We ran PBEsol on the band of the Ge-O stretch of OH bonded to Ge (one mode per cell) at the reacting site before the step Ge-O-H* + HfCl4 → Ge-O-HfCl3* + HCl (earlier: GeCl4 binds at O-H and loses Cl as HCl, then H2O replaces the grafted group's Cl with OH, releasing HCl (three times)) on (101) surface of α-cristobalite SiO₂ with 4.9 Q³ silanols/nm² (1.6 nm² per periodic cell) (remark: such values missed their lab check in r2SCAN+rVV10) and found that its harmonic frequency is 708 cm-1.